With r²SCAN, we obtain for PbSnGe2Si8 in P1 (+1.2% biaxial strain in the (010) plane) a longest center-to-vertex distance in the Ge coordination polyhedron of 2.725 angstrom and a (010) out-of-plane strain of -0.642 %.